First-principles data

Q: What does PBEsol ΔSCF on r²SCAN geometries give for the C_Al–Cl_O center in alpha-Al2O3 (R-3c, #167) (charge 0, atom: Cl with 1 C at 2.01 Å and 3 Al at 2.18 to 2.37 Å, part of the defect) (remark: such values missed their lab check, which had only other elements)?
A: The core-level Cl 2p binding-energy shift (relative to Cl on O's site at charge +1) is -0.94 eV.

Q: What does LC-ωPBE-D3(BJ)/SMD//B3LYP-D4 give for Ti–O bond cleavage by HF in the titanium silicate cluster model Ti(OH)3-OSi(OH)3 in aqueous solution (pathway with the entering group first bound to the metal, at 1 M etchant with 3 more explicit waters) (remark: this method missed its lab check; the change with temperature is unreliable; the metal has fewer neighbors than in many solids, so may react far more easily than its film; the metal may hold too few waters; ωB97M-V's barriers on metals are below measured ones; forms with a further bridge, which can be much lower, were left out)?
A: The log10 of the Eyring rate per bond in s⁻¹ (80 °C, 1 mol/L of etchant) is 7.5.

Task: estimate the r²SCAN result for an O atom (bonded to 2 In and 2 Ga; 3.95 Å from the defect) at an O vacancy (charge 0; the missing O was bonded to 3 In; nearest metals In at 1.7 Å, In at 2.0 Å, In at 2.2 Å, In at 3.2 Å and In at 3.3 Å) in amorphous In-Ga oxide (In:Ga = 2:1) (remark: not checked against measurements; a learned potential made the glass; with the core hole its sign may differ).
Answer: initial-state O 1s binding-energy shift (relative to its element's mean in the defect-free film) 0.42 eV and initial-state O 1s binding-energy shift (relative to the same atom without the defect) 0.16 eV

Q: What does HISS give for an O vacancy near the interface of amorphous ZrO2 on amorphous Al2O3 (2.0 Å into the amorphous ZrO2 from interface 1, at a site bonded to 3 Zr) (remark: one site in one model; a metastable level in HSE06; a nearby site is lower; a lower state of another sort isn't counted; the same calculation in HSE06 missed its lab check)?
A: The transition level above valence band of amorphous ZrO2 (+1/0) is 4.73 eV.

Task: estimate the rev-vdW-DF2 result for an antiparallel bilayer of Bi2Te3 in AbCaB CbAcB stacking (stacking notation starts at the bottom, capitals mark anions) (remark: not checked against measurements).
Answer: electrostatic potential step (vacuum above minus below) 59.5 mV, interlayer shear mode of rigid layers 11.6 cm-1, interlayer breathing mode of rigid layers 18.6 cm-1 and mean electrostatic potential at the upper layer's atoms minus the lower's 56.0 mV

Task: estimate the r²SCAN result for a Zn atom (bonded to 4 O; to 5 O without the defect; 2.69 Å from the defect) at interstitial H (charge -1; as a hydroxyl; nearest metals Ga at 2.5 Å, Zn at 2.7 Å, Ga at 2.8 Å, Zn at 2.9 Å and In at 2.9 Å) in amorphous In-Ga-Zn-O (In:Ga:Zn = 1:3:6) (remark: such values missed their lab check; a learned potential made the glass; metals trap two of the electrons, and in HSE06 such forms are almost never as stable as charge +1; includes a lasting rearrangement of the glass).
Answer: quadrupole coupling C_Q of ⁶⁷Zn -26.0 MHz and field-gradient asymmetry η 0.71

Task: estimate the r²SCAN ΔSCF on r²SCAN+rVV10 geometries result for a C atom (in a molecule with no bond to the surface; bonded to 2 H and 2 C) of intact adsorbed (2,4-dimethylpentadienyl)(ethylcyclopentadienyl)ruthenium on β-Si3N4(0001) with 6.0 NH2 and 6.0 NH per nm² (coverage 0.67 per nm²) (remark: not checked against measurements).
Answer: core-level C 1s binding-energy shift (relative to C bonded to 2 H and 2 C in gaseous Ru(EtCp)(dmpd)) -0.69 eV, initial-state part of the C 1s shift (relative to C bonded to 2 H and 2 C in gaseous Ru(EtCp)(dmpd)) 0.05 eV and final-state (screening) part of the C 1s shift (relative to C bonded to 2 H and 2 C in gaseous Ru(EtCp)(dmpd)) -0.74 eV

Q: What does r²SCAN+rVV10 on r²SCAN geometries give for the recoil ejection of Si(OH) from the surface of amorphous Si2N2O with 1.7 NH2, 3.4 OH and 3.4 NH per nm² (Si(OH) kicked as a whole normal to and out of the surface, 1 Si-O and 2 Si-N bonds to the surface, Si lying 2.26 Å below the top atom, 1.18 nm² lateral cell, 0 K) (remark: not checked against measurements; a learned potential made the glass)?
A: The frozen-atom removal energy (to take neutral Si(OH) far away with every atom frozen) is 13.93 eV.